Computed values

| compound | space group | method | result |
|---|---|---|---|
| tetragonal Ba₂NiAgN | P4/mmm | r²SCAN | N 2p PDOS per atom integrated over occupied states 4.5; EF-referenced center of mass of the occupied N 2p partial DOS -3.83 eV |
| tetragonal MgHf₂MnIr₂Al₂ | P4̄m2 | r²SCAN | Hf 5d PDOS per atom integrated over occupied states 3.4; EF-referenced center of mass of the occupied Hf 5d partial DOS -3.00 eV; Mn 3d PDOS per atom integrated over occupied states 5.6; EF-referenced center of mass of the occupied Mn 3d partial DOS -3.34 eV; Ir 5d PDOS per atom integrated over occupied states 8.0; EF-referenced center of mass of the occupied Ir 5d partial DOS -3.49 eV |
| Ba8Sb4OF2 | I4/mmm | r2SCAN+rVV10 | O 2p PDOS per atom integrated over occupied states 5.3; centroid of the occupied O 2p PDOS (E_VBM = 0) -2.73 eV; F 2p PDOS per atom integrated over occupied states 5.7; centroid of the occupied F 2p PDOS (E_VBM = 0) -6.62 eV |
| BaNiCuSi | P-3m1 | r²SCAN | Si 3p PDOS per atom integrated over occupied states 3.7; EF-referenced center of mass of the occupied Si 3p partial DOS -3.12 eV |
| hexagonal TiRhAl | P6̄2m | r²SCAN | Ti 3d PDOS per atom integrated over occupied states 2.8; EF-referenced center of mass of the occupied Ti 3d partial DOS -2.05 eV; Rh 4d PDOS per atom integrated over occupied states 8.3; EF-referenced center of mass of the occupied Rh 4d partial DOS -3.27 eV; Al 3p PDOS per atom integrated over occupied states 2.4; EF-referenced center of mass of the occupied Al 3p partial DOS -3.19 eV |
| orthorhombic NiPtP | Pmn2₁ | r²SCAN | Ni 3d PDOS per atom integrated over occupied states 8.8; EF-referenced center of mass of the occupied Ni 3d partial DOS -2.61 eV; Pt 5d PDOS per atom integrated over occupied states 8.8; EF-referenced center of mass of the occupied Pt 5d partial DOS -4.16 eV; P 3p PDOS per atom integrated over occupied states 3.7; EF-referenced center of mass of the occupied P 3p partial DOS -5.94 eV |
| triclinic KInAs₂O₇ | P1̄ | r²SCAN | As 4s PDOS per atom integrated over occupied states 0.5; centroid of the occupied As 4s PDOS (E_VBM = 0) -8.24 eV; As 4p PDOS per atom integrated over occupied states 1.2; centroid of the occupied As 4p PDOS (E_VBM = 0) -4.36 eV; O 2p PDOS per atom integrated over occupied states 4.9; centroid of the occupied O 2p PDOS (E_VBM = 0) -2.02 eV |
| orthorhombic Sc₂GeSe | Pmmn | r²SCAN | Sc 3d PDOS per atom integrated over occupied states 1.8; EF-referenced center of mass of the occupied Sc 3d partial DOS -2.30 eV; Ge 4s PDOS per atom integrated over occupied states 1.5; EF-referenced center of mass of the occupied Ge 4s partial DOS -8.12 eV; Ge 4p PDOS per atom integrated over occupied states 3.4; EF-referenced center of mass of the occupied Ge 4p partial DOS -1.63 eV |